{"compound": "monoclinic SeTeZn2", "space_group": "Pm", "lab value": "ZnSe0.5Te0.5 (alloy, F-43m): band gap 2.12 eV", "method": "HSE06@PBE", "computed band gap E_g [eV]": 1.9}